Calculated properties

rhombohedral Sr2PBr (R-3m) | r2SCAN+rVV10 | E_f -1.83 eV/atom